Calculated properties

bare RuAl(110), Si atom (in Cl2Si; bonded to 2 Cl, and to 2 Ru of the surface) of reacted Si2Cl6 (split into Cl3Si2 (on Ru) and 3 × Cl (on Al and Ru)), coverage 1.00 per nm²
functional: PBEsol ΔSCF on r²SCAN+rVV10 geometries
remark: its lab check passed, but had no case like this; other products may be lower
Fermi-referenced Si 2p3/2 XPS binding energy calibrated to a single measured peak: 100.72 eV

bimolecular gas-phase abstraction step O + SiH(CH3)3 → Si(CH3)3 + OH
functional: ωB97X-D3(BJ)
length of the reacting Si–H bond in the first reactant: 1.49 angstrom
Mayer's bond order for the reacting silicon-hydrogen bond in the first-listed reactant: 0.94
Si Hirshfeld charge (first reactant): 0.36 e

Si dangling bond back-bonded to three Si atoms near the Si2N2O/Si(001) interface, 1.0 Å into the Si from interface 2, total charge 0, reaction: Si-H + HF → Si-F + H2
functional: HSE06
remark: one path at one site in one model; the bonds that change differ from those named; not checked against measurements
forward reaction barrier: 1.62 eV
reverse barrier: 2.10 eV
energy change of the reaction (products minus reactants): -0.48 eV

decomposition of chemisorbed or physisorbed AlHCl2 to surface-bound AlHCl and Cl on Al/Ir-terminated IrAl(110)
functional: rev-vdW-DF2
stretched Al-Cl bond length in the TS geometry (bond breaking): 2.75 angstrom
magnitude of the TS imaginary frequency with the slab atoms held fixed: 102 cm^-1
q_Bader(ads) at the TS: 0.35 e
zero-point energy correction to the forward activation energy: -0.01 eV